LaMgCuP2 in P3m1, (11-20) surface, ending in LaMgCuP2 over LaMgCuP2 by r2SCAN => vertical relaxation of surface lanthanum (negative towards the centre of the slab) -0.05 angstrom, vertical relaxation of surface magnesium (negative towards the centre of the slab) -0.15 angstrom, vertical relaxation of surface copper (negative towards the centre of the slab) -0.53 angstrom, vertical relaxation of surface phosphorus (negative towards the centre of the slab) -0.02 angstrom
Zn2SrBaO2Se2(11-20) surface in P3m1, trigonal, outermost layer Zn2SrBaO2Se2, subsurface Zn2SrBaO2Se2 by r2SCAN => vertical relaxation of surface zinc (negative towards the centre of the slab) -0.60 angstrom, vertical relaxation of surface strontium (negative towards the centre of the slab) -0.18 angstrom, vertical relaxation of surface selenium (negative towards the centre of the slab) 0.07 angstrom, vertical relaxation of surface barium (negative towards the centre of the slab) 0.27 angstrom
GdNaSe2(10-14) surface in R-3m, rhombohedral, outermost layer GdNaSe2, subsurface GdNaSe2 by r²SCAN+rVV10 => vertical relaxation of surface selenium (negative towards the centre of the slab) 0.04 angstrom, vertical relaxation of surface gadolinium (negative towards the centre of the slab) -0.17 angstrom, vertical relaxation of surface sodium (negative towards the centre of the slab) 0.00 angstrom
ordered Sr2Mg0.5Zn0.5(100) surface in P4/mmm, tetragonal, outermost layer half a layer of Sr2Mg, subsurface Sr2Zn by r2SCAN => vertical relaxation of surface strontium (negative towards the centre of the slab) -0.37 angstrom, vertical relaxation of surface magnesium (negative towards the centre of the slab) -0.69 angstrom